{"formula": "Sr7Au5", "sg": "C2/m, #12", "xc": "r2SCAN", "electronic density of states N(E_F) with SO coupling [per eV per atom]": 0.39}
{"formula": "YAg2GeSe4", "sg": "Cm, #8", "xc": "r2SCAN", "wavelength of the reflectance dip [nm]": 730, "R_min at the reflectivity dip [%]": 20}
{"formula": "Y3ZrNi8", "sg": "R3m, #160", "xc": "r2SCAN", "remark": "metallic, and in good metals electrons carry most of the heat", "B/G ratio": 2.34, "longitudinal wave velocity [km/s]": 5.31, "transverse speed of sound [km/s]": 2.77, "Debye velocity [km/s]": 3.10, "Θ_D [K]": 377, "minimum lattice thermal conductivity [W/(m·K)]": 1.0}
{"formula": "La2Rh2Sb", "sg": "Immm, #71", "xc": "r2SCAN", "interband ε_2 at 0.5 eV": 35, "interband ε_2 at 0.75 eV": 14, "interband ε_2 at 1 eV": 18, "interband ε_2 at 1.25 eV": 21, "interband ε_2 at 1.5 eV": 17, "interband ε_2 at 2 eV": 18}
{"formula": "La6Sb4O12Se3", "sg": "Fd-3m, #227", "xc": "r2SCAN + SOC", "spin splitting ΔE_VB [meV]": 0.00, "valence-band linear Rashba/Dresselhaus spin-splitting coefficient [eV Å]": 0.00, "magnitude of the conduction-band spin splitting [meV]": 0.00, "k-linear conduction-band spin-splitting coefficient [eV Å]": 0.00}
{"formula": "La2Pd4AgP3", "sg": "P-4m2, #115", "xc": "r2SCAN", "R(450 nm) [%]": 43, "R(550 nm) [%]": 40, "R(633 nm) [%]": 43, "R(650 nm) [%]": 44}
{"formula": "MgNiRuAl", "sg": "F-43m", "xc": "r2SCAN", "compression modulus [GPa]": 158}
{"formula": "BaAg2Ga2", "sg": "I4/mmm, #139", "xc": "r2SCAN", "main component V_zz of the EFG tensor at Ba [×10²¹ V/m²]": -0.38, "EFG asymmetry parameter η at the Ba site": 0.00, "magnitude of C_Q(Ba) [MHz]": 2.17, "highest nuclear quadrupole resonance frequency of barium [MHz]": 1.09, "main component V_zz of the EFG tensor at Ag [×10²¹ V/m²]": 9.14, "EFG asymmetry parameter η at the Ag site": 0.00}
{"formula": "Ta5W5Mo2", "sg": "C2/m", "xc": "r2SCAN", "calculated band gap in the presence of spin-orbit coupling [eV]": 0.00}
{"formula": "Zr3Ru4Ga", "sg": "P4/mmm, #123", "xc": "r2SCAN", "bare intraband plasma frequency ħω_p [eV]": 4.38, "smallest principal value of unscreened ħω_p [eV]": 3.47, "lowest plasmon energy ħω_pl [eV]": 12.25, "solar absorptance α_s (opaque) [%]": 47, "visible light transmittance of a 10 nm film [%]": 19, "width of the hyperbolic frequency range [eV]": 0.00}
{"formula": "MgTi2In3", "sg": "P4/mmm, #123", "xc": "r2SCAN", "wavelength of the reflectance dip [nm]": 720, "R_min at the reflectivity dip [%]": 52}
{"formula": "La2Ru3Ge5", "sg": "Ibam", "xc": "r2SCAN", "heat of formation [eV/atom]": -0.7}